Simulation summary

Task: estimate the r²SCAN+rVV10 with HSE06 band edges result for Pnma NiSi(001) on Cmcm Ca3VN3(100) (remark: this method failed a lab check: a barrier's change between two metals on one substrate).
Answer: electron barrier 0.826 eV and hole barrier 1.08 eV

Task: estimate the r²SCAN+rVV10 with HSE06 band edges result for Pna21 CdP2(010) on Pca21 ZrO2(100), fit 2.
Answer: valence offset (film less substrate) 4.20 eV and conduction offset (film less substrate) 0.815 eV

Task: estimate the r²SCAN+rVV10 with HSE06 band edges result for Fm-3m Pb(111) on Pn-3m SiC2N4(111) (remark: this method failed a lab check: a barrier's change between two metals on one substrate).
Answer: electron barrier 3.20 eV and hole barrier 2.36 eV

Q: What does r²SCAN give for Ti$_{4}$ZnN$_{2}$ [No. 166] (remark: the magnetic order is undecided)?
A: The largest atomic moment is 0.11 μB, the magnetisation is 0.07 T, the size of the spin polarisation at Fermi level is 15 % and the lead of parallel spins over the best other order is 1 meV per magnetic atom.